{"compound": "SrPt4P6", "space_group": "C2/c", "system": "As substituting for P (site 3 of 3), 1 in 24", "method": "vdW-DF3-opt1", "remark": "doubtful: it includes the strain energy of another functional's geometry", "substitutional energy [eV]": 0.5}
{"compound": "Pt2CuAl3", "space_group": "P-4m2, #115", "system": "substitutional Ga on the Al site (next to 4 Pt), 1/12 substitution", "method": "optPBE-vdW", "remark": "doubtful: it includes the strain energy of another functional's geometry", "substitutional energy [eV]": 0.6}
{"compound": "L1₁-ordered PtCu", "system": "substitutional Au on the Pt site, 1/16 substitution", "method": "rVV10", "remark": "doubtful", "substitutional energy [eV]": 0.4}
{"compound": "ordered ZnS0.25Te0.75", "space_group": "P3m1, #156", "system": "substitutional Bi on the Te site (site 2 of 3), 1/12 substitution", "method": "AM05", "remark": "doubtful: it includes the strain energy of another functional's geometry", "substitutional energy [eV]": 1.9}
{"compound": "CrHfCN", "space_group": "P4/mmm, #123", "system": "substitutional W on the Hf site, 1/8 substitution", "method": "MACE-MPA-0 (machine-learned potential)", "substitutional energy [eV]": 1.6}
{"compound": "K2MnGeF6", "space_group": "R-3, #148", "system": "substitutional Ag on the Ge site, 1/4 substitution", "method": "r2SCAN+rVV10", "remark": "doubtful: it includes the strain energy of another functional's geometry", "substitutional energy [eV]": 0.6}
{"compound": "In4BiTe2", "space_group": "I4_1/amd, #141", "system": "substitutional P on the Te site, 1/8 substitution", "method": "r2SCAN", "substitutional energy [eV]": 0.7}
{"compound": "Cd2Hg2SeTe3", "space_group": "Pm, #6", "system": "substitutional Mn on the Cd site (next to 1 Se and 3 Te), 1/8 substitution", "method": "WC", "remark": "doubtful: it includes the strain energy of another functional's geometry", "substitutional energy [eV]": 0.7}
{"compound": "stibnite Sb2S3", "system": "substitutional Cd on the Sb site (3-fold site), 1/16 substitution", "method": "r2SCAN", "remark": "doubtful: it includes the strain energy of another functional's geometry", "substitutional energy [eV]": 0.4}
{"compound": "Hg3SSe2", "space_group": "Cm, #8", "system": "substitutional In on the Hg site (next to 1 S and 3 Se), 1/18 substitution", "method": "r2SCAN", "substitutional energy [eV]": -0.7}
{"compound": "Z phase (NbCrN)", "system": "substitutional Se on the N site, 1/8 substitution", "method": "optB88-vdW", "remark": "doubtful: it includes the strain energy of another functional's geometry", "substitutional energy [eV]": 4.8}
{"compound": "Bi4As3", "space_group": "R-3m, #166", "system": "substitutional Mg on the Bi site (3-fold site), 1/16 substitution", "method": "HSE06", "remark": "doubtful", "substitutional energy [eV]": -0.9}